Computed values

HSE06 on r2SCAN+rVV10 geometries run on 4-layer WSe₂ with AbA BcB CbC BcB stacking, stacking listed bottom to top, anions in uppercase (remark: not checked against measurements) finished: layer 1 character of the conduction-band minimum (bottom layer = 1) = 14 %, layer 2 character of the conduction-band minimum (bottom layer = 1) = 32 %, layer 3 character of the conduction-band minimum (bottom layer = 1) = 38 %, layer 4 character of the conduction-band minimum (bottom layer = 1) = 16 %
rev-vdW-DF2 with spin-orbit coupling run on vdW stack of 4 WS₂ monolayers in AbA/CaC/AbA/BcB registry, stacking listed bottom to top, anions in uppercase (remark: not checked against measurements) finished: layer 1 character of the conduction-band minimum (bottom layer = 1) = 16 %, layer 2 character of the conduction-band minimum (bottom layer = 1) = 48 %, layer 3 character of the conduction-band minimum (bottom layer = 1) = 28 %, layer 4 character of the conduction-band minimum (bottom layer = 1) = 7 %